Simulation summary

formula  space group  functional  volumetric mass density [g/cm^3]  decomposition energy (negative if stable) [meV per atom]  cohesive energy per atom [eV atom⁻¹]
PH5Cl4  Cm  r2SCAN+rVV10  1.71  11  2.58